Calculated properties

When a Pd atom occupying a Cu lattice site in La5CuBi3 (P63/mcm) (1 in 4) is calculated with HSE06, the density of states within about 0.4 eV of the Fermi level is 0.817 states/eV per atom.

We ran r2SCAN+D3(BJ)-ATM on a Ga atom occupying a Mg lattice site (site 3 of 3) in ordered MgS0.25Te0.75 (Pmn21) (1 in 16) and found that its net spin moment of the cell is 1 μB and its largest spin moment on one atom is 0.242 μB.

We ran r2SCAN on CdFeGe2O6 (C2/c) and found that its formation energy is -1.66 eV/atom.

We ran r2SCAN on a (11-20)-oriented Ti2AgAl3 surface (P3m1) (8.7 Å film) and found that its density of states within about 0.2 eV of the Fermi level is 0.709 states/eV per atom.

We ran HISS on a (010)-oriented film of CN (about 11 Å thick, with Ge for the outermost C) and found that its calculated band gap is 0.00 eV.

We ran PBEsol on neutral antisite Cu on the Al sublattice in TiCuAl (P-6m2) (36-atom cell, from the pure elements) and found that its formation energy is 0.95 eV.

When the (110) surface of lithium aluminum selenide (LiAlSe2) (I-42d) (6.2 Å film) is calculated with HSEsol, the ionization energy is 6.61 eV.

We ran HSE06 on a Si atom occupying a Co lattice site in delafossite PtCoO2 (1 in 7) and found that its density of states within about 0.4 eV of the Fermi level is 0.265 states/eV per atom.